Simulation summary

When NaEuW2O6 [Fm-3m, no. 225] is calculated with DFT (r2SCAN), the max. atomic moment is 6.78 μ_B, the μ_0M_s is 0.66 T, the abs(P(E_F)) is 7 % and the energy advantage of parallel spin alignment over the best alternative arrangement is 2 meV per magnetic atom.

When MnMo2O4 [Cmcm, no. 63] is calculated with r2SCAN+U, the max. atomic moment is 4.19 μ_B, the μ_0M_s is 0.00 T and the energy advantage of parallel spin alignment over the best alternative arrangement is -185 meV per magnetic atom.